With LAK on r²SCAN geometries, we obtain for an O atom (bonded to 3 In and 1 Zn; 3.73 Å from the defect) at an O vacancy holding one H (charge -1; as H on metal; the missing O was bonded to 3 In and 1 Zn; nearest metals In at 1.9 Å, In at 2.2 Å, In at 2.2 Å, In at 2.4 Å and Zn at 2.9 Å) in a-InGaZnO (In:Ga:Zn = 4:2:3) (remark: such values missed their lab check; a learned potential made the glass; it may ionize in a larger cell; metals trap two of the electrons, and in HSE06 such forms are almost never as stable as charge +1) a ¹⁷O quadrupolar coupling constant C_Q of -1.62 MHz.

Calculations on the reaction MoCp2H2 → MoH(C5H5)2* + H* (MoCp2H2 = bis(cyclopentadienyl)dihydridomolybdenum) at a full inhibitor layer of acetylacetone (enol) (bound by Hacac → C5H7O2* + ½ H2; 2.7 per nm²) on clean (110) facet of W (1.48 nm² cell) with optB88-vdW//r²SCAN+rVV10 (remark: not checked against measurements; a higher saddle may lie on the way; from a constrained structure, not a true saddle; other bonds change too; the inhibitors move aside, over an unknown barrier; the top may be a constrained point on the way into the layer) yield a transition-state level, with the zero of energy at the separated reactants of 2.39 eV and a transition-state destabilization by the inhibitor (positive if raised), inhibited minus uninhibited surface at their respective best sites of 6.65 eV.